Computed values

hybrid DFT (HSE06) predicts that Cu3Au-type Ir3Ti has a density of electronic states g(E) within roughly 0.4 eV on either side of the Fermi level of 0.546 states/eV per atom. DFT-PBEsol gives the (010) surface of K2Ti2O5 (C2/m) (7.5 Å film) a CBM depth below vacuum of 1.89 eV. DFT-PBEsol gives a (10-10) slab of hexagonal Zn3Co2Hf3 (P-62m) (5.8 Å film) an E_vac − E_F of 3.87 eV. DFT-PBEsol gives a Fe-for-Ir substitution (Fe_{Ir}) (13-fold site) in tetragonal Ir6Ti2B (P4/mmm) (1 in 24) a density of electronic states g(E) within roughly 0.4 eV on either side of the Fermi level of 0.388 states/eV per atom, a spin polarization P close to the Fermi level of -0.84 %, a net spin magnetisation per cell of 0.324 Bohr magnetons and a largest on-site spin moment of 0.463 Bohr magnetons. PET-OMat-S (machine-learned potential) predicts that Ba2NiPd3P8 (P-4m2) has an E_f of -0.66 eV/atom. DFT (LDA) predicts that a Cd-for-Ga substitution (Cd_{Ga}) (5-fold site) in tetragonal Ga6Pu (P4/nbm) (1 in 24) (remark: not the ground state; doubtful) has a net spin magnetisation per cell of 21.65 Bohr magnetons. AM05 predicts that rhombohedral In2Ir3Zr2 (R-3m) (remark: doubtful: it includes the strain energy of another functional's geometry) has an E_f of -0.60 eV/atom. N12 predicts that a Bi-for-Pd substitution (Bi_{Pd}) (site 2 of 2) in orthorhombic Pd3CaBa2O6 (Fmmm) (1 in 6) (remark: doubtful: the moment doesn't fit the electron count, so bands are partly filled on this k-mesh) has a calculated maximum bandgap in the neighbourhood of the Fermi energy of 0.623 eV and a calculated energy separation between the highest filled and lowest empty states of 0.000 eV. OFR2 gives a Mn-for-Fe substitution (Mn_{Fe}) in filled skutterudite Fe4EuP12 (1 in 8) (remark: doubtful: it includes the strain energy of another functional's geometry) an energy of substitution of 0.37 eV. AM05 gives a (101) slab of tetragonal AlAg2 (P4/nmm) (11.1 Å film) (remark: doubtful: it includes the strain energy of another functional's geometry) a surface energy per unit area of 1.19 J/m2. PET-OMat-S (machine-learned potential) gives tetragonal Hf4Si4TeS3 (I4mm) (remark: doubtful: it relaxed to a cell whose proportions differ from the given one's by over 8%) a G_H of 52.70 GPa, an E_VRH of 123.8 GPa, an ω_max(Γ) of the simulation cell of 407.0 1/cm, an enthalpy of mixing ΔH_mix from the P4/nmm end members HfSiS and HfSiTe of 37.17 meV per atom, a Voigt-Reuss-Hill Poisson ratio ν_VRH of 0.174 and a polycrystalline longitudinal sound velocity of 4.234 km s⁻¹. GW (G0W0 from HSE06) gives a Bi-for-Sr substitution (Bi_{Sr}) in double perovskite TaAlSr2O6 (1 in 8) a calculated maximum bandgap in the neighbourhood of the Fermi energy of 2.950 eV and a calculated energy separation between the highest filled and lowest empty states of 2.403 eV. rev-vdW-DF2 predicts that Li2CdSiTe2Se2 (C2) has a directional harmonic mean hole mass ⟨1/m_h*⟩⁻¹ of 1.312 mₑ and an enthalpy of mixing ΔH_mix from the I-42m end members Li2CdSiSe4 and Li2CdSiTe4 of 3.113 meV per atom. r²SCAN+D3(BJ) predicts that a (11-20) slab of rhombohedral AuRbCsCl (R3m) (14.4 Å film) has a CBM depth below vacuum of 1.56 eV. DFT (r2SCAN) predicts that a neutral Pt antisite on the Sc site (Pt_{Sc}) in tetragonal ZnPt2Sc (I-4m2) (36-atom cell) has an average outward displacement of the defect's nearest neighbors of -0.023 angstrom and a greatest distance moved by any host atom of 0.161 angstrom. DFT (LDA) predicts that tetragonal InCuAg4 (P4/mmm) (remark: doubtful) has a density of electronic states g(E) within roughly 0.4 eV on either side of the Fermi level of 0.314 states/eV per atom. MS-B86bl predicts that monoclinic Zr3Hf3B3N2 (Cm) (remark: doubtful: it includes the strain energy of another functional's geometry) has an E_f of -0.94 eV/atom. DFT (r2SCAN) gives a (110) slab of tetragonal Al4NiPtRu2 (P4/mmm) (4.3 Å film) (remark: doubtful) a density of electronic states g(E) within roughly 0.2 eV on either side of the Fermi level of 0.732 states/eV per atom. HISS+SOC predicts that a (001) slab of cubic Sr8N4O (F-43m) (5.4 Å film) (remark: doubtful: it includes the strain energy of another functional's geometry) has a surface energy per unit area of 0.44 J/m2. HSE06+D3(BJ) predicts that a neutral Ga vacancy (site 6 of 7) in Ga7AlTe4Se4 (P3m1) (48-atom cell) (remark: doubtful: a label or description may not fit the structure that was computed) has a calculated maximum bandgap in the neighbourhood of the Fermi energy of 0.419 eV and a calculated energy separation between the highest filled and lowest empty states of 0.000 eV. DFT (r2SCAN) gives a neutral Ga vacancy (site 5 of 6) in Ga2PSb (P1) (24-atom cell) an average outward displacement of the defect's nearest neighbors of -0.191 angstrom and a greatest distance moved by any host atom of 0.515 angstrom. SevenNet-0 (machine-learned potential) gives N substituting for C (site 4 of 4) in Ta2TiC3 (P-3m1) (1 in 24) an energy of substitution of -0.87 eV. DFT (LDA) predicts that a Si-for-Al substitution (Si_{Al}) (site 1 of 2) in monoclinic AlGa2P3 (Pm) (1 in 4) (remark: doubtful: it includes the strain energy of another functional's geometry) has an energy of substitution of 1.60 eV. hybrid DFT (HSE06) gives Ta substituting for Mo in A15 Mo3Ge (Pm-3n) (1 in 24) an energy of substitution of -0.46 eV.